Simulation summary

## gallium aluminum antimonide (Ga₃Al₂Sb₅) (Imm2, orthorhombic)
DFT-PBEsol results
me*: 0.04 m_0

## iron boride (FeB) (Pnma, orthorhombic), (010)-plane biaxial strain: +1%
PET-OMat-S (machine-learned potential) results
total energy per atom referenced to zero strain: 1.826 meV atom⁻¹
mean in-plane stress σ∥ (positive = tensile): 3.754 GPa

## rocksalt SrTe (Fm-3m, cubic), (111)-plane biaxial strain: -1.2%
PBE+D3 results
average electronic part of the relative permittivity: 6.182
directionally averaged long-wavelength refractive index: 2.486
optical anisotropy Δn (ne − no): 0.007
lab value: unstrained SrTe (Fm-3m): refractive index 2.408 (at 589 nm)

## hafnium tungsten oxide (HfWO₅) (Pmn2₁, orthorhombic), (010)-plane biaxial strain: +0.5%
PET-MAD-S 1.6 (machine-learned potential) results
volume per atom: 14.3 Å^3/atom

## GaAlPSb (Pmm2, orthorhombic)
DFT (LDA) results
compression modulus: 68 GPa

## Sn₄GeSi₇ (Cm, monoclinic), uniaxial strain ε = -1% along [010]
DFT-r2SCAN results
maximum distance from Si to its first-shell neighbors: 2.619 Å
mean transverse strain ε_trans: 0.233 %

## tungsten tin oxide (WSnO₄) (P4/mmm, tetragonal)
DFT-PBE results
average DOS within approximately ±0.2 eV of the Fermi level: 0.651 states/eV per atom
shear modulus (VRH average): 104.2 GPa
aggregate Young's modulus Y (VRH): 269.5 GPa
Poisson's ratio (Hill): 0.293
aggregate compressional wave velocity VP: 6.165 km/s
isotropic aggregate VS: 3.335 km/s

## TaW2Ge3Si3 (I4mm)
optB88-vdW results
average DOS within approximately ±0.2 eV of the Fermi level: 0.257 states/eV per atom

## CoPtAsI (P3m1, trigonal)
SevenNet-0 (machine-learned potential) results
E_f: -0.03 eV atom⁻¹

## BiGaSe₂Te, ultrathin sheet, using the BiSbSe₂Te cell parameters
DFT-HSE06 results
computed E_gap: 0.00 eV

## Ti₄Co₅Pt intermetallic (P4/mmm, tetragonal), (001)-plane biaxial strain: +3%
DFT-PBE results
average DOS within approximately ±0.2 eV of the Fermi level: 1.070 states/eV per atom
mean in-plane stress σ∥ (positive = tensile): 8.257 GPa

## CaIn₂ intermetallic (P6₃/mmc, hexagonal), (0001)-plane biaxial strain: +2.4%
MACE-MPA-0 (machine-learned potential) results
total energy per atom referenced to zero strain: 7.482 meV atom⁻¹
mean in-plane stress σ∥ (positive = tensile): 1.727 GPa

## BiTaSe4 (P-6m2), -1.5% biaxial strain in the (0001) plane
PBE+D3(BJ) results
unit-cell edge length a: 3.503 Å
c: 13.32 Å
volumetric mass density: 8.282 g cm⁻³
mean nearest-neighbor separation: 2.745 Å
shortest Bi–X distance (X in the first shell): 2.876 Å
maximum distance from Bi to its first-shell neighbors: 2.876 Å

## cesium lead tin bromide (Cs₂PbSnBr₆) (Fm-3m, cubic), uniaxial strain ε = -0.8% along [001]
DFT-PBEsol results
volume per atom: 39.1 Å^3/atom

## gallium aluminum phosphide (GaAl₅P₆) (P3m1, trigonal), using the GaAl₅As₆ cell parameters
DFT (LDA) results
hole effective mass (harmonic mean over directions): 0.281 m_0

## Bi₂SbTe₃ (P3m1, trigonal)
PET-OMAD-S+D3(BJ) (machine-learned potential) results
compression modulus: 46 GPa